a-InGaZnO4 cooled at a rate of 270 × 10¹² K/s, O atom (bonded to 2 In and 1 Zn; to 2 In and 2 Zn without the defect; 3.78 Å from the defect) at an O vacancy holding two H (charge +2; as one H on metal and a hydroxyl; the missing O was bonded to 2 Ga and 1 Zn; nearest metals Ga at 1.8 Å, Zn at 1.9 Å, Ga at 2.4 Å, In at 2.8 Å and Zn at 3.6 Å)
functional: LAK on r2SCAN geometries
remark: such values missed their lab check; a learned potential made the glass; includes a lasting rearrangement of the glass
¹⁷O QCC (C_Q): 4.24 MHz